When the reaction RuCpEt(CO)2 → Ru(C5H5)Et(CO)* + CO* (RuCpEt(CO)2 = dicarbonyl(cyclopentadienyl)(ethyl)ruthenium) at a full inhibitor layer of acetylacetone (enol) (bound by Hacac → C5H7O2* + ½ H2; 2.5 per nm²) on clean (0001) surface of ruthenium (1.57 nm² slab cell, gas phase at 10 Pa) is calculated with transition-state theory on optB88-vdW//r2SCAN+rVV10 (remark: not checked against measurements; from a constrained structure, not a true saddle; the inhibitors move aside, over an unknown barrier; with estimated vibrations), the log10 of the rate constant of the reaction from the adsorbed state in s⁻¹ (250 °C) is -2.7. We ran transition-state theory on HSE06-D3(BJ)//r2SCAN+rVV10 on the reaction Ru(CO)3(tmm·H)* + H2 → Ru(CO)2(tmm·H)(H2)* + CO on methylated amorphous SiO2 (a model of SiOCH), with 2.8 Si-CH3 and 1.4 OH per nm², carrying the product of O-H* + Ru(tmm)(CO)3 → O-Ru(CO)3(tmm·H)* (1.45 nm² slab cell, gas phase at 10 Pa) (remark: not checked against measurements; a lower path may exist; one patch of a glass that a learned potential made; the precursor's own reaction is doubtful; the slab may have a lower form; with estimated vibrations) and found that its log10 of the rate constant of the reaction from the adsorbed state in s⁻¹ (250 °C) is -4.5. When the reaction HfCp(OMe)3 → Hf(C5H5)(OMe)2* + OMe* (HfCp(OMe)3 = (cyclopentadienyl)trimethoxohafnium) on amorphous Al₂O₃ with 7.2×10¹⁴ OH/cm² (1.11 nm² slab cell, gas phase at 10 Pa) is calculated with transition-state theory on HSE06-D3(BJ)//r2SCAN+rVV10 (remark: r2SCAN+rVV10 missed its lab check on sticking probabilities; a lower path may exist; crowded by its periodic images; one patch of a glass that a learned potential made; the slab has a lower form; with estimated vibrations), the log10 of the rate constant of the reaction from the adsorbed state in s⁻¹ (250 °C) is 7.0. When the reaction N-[C6H12BO2]* + MoCl5 → N-MoCl4* + [C6H12BO2]Cl at a full inhibitor layer of pinacolborane (bound by HBpin + H* → BC6H12O2* + H2; 1.7 per nm²), less one molecule per cell, on amorphous Si3N4 with 4.3 NH2 and 4.3 NH per nm² (1.16 nm² cell, gas at 10 Pa) is calculated with transition-state theory on rev-vdW-DF2//r2SCAN+rVV10 (remark: not checked against measurements; its edge-sharing tetrahedra may be unusually reactive; one patch of a glass that a learned potential made; the slab has a lower form; with estimated vibrations), the log10 of the rate constant of the reaction from the adsorbed state in s⁻¹ (400 °C) is -10.7.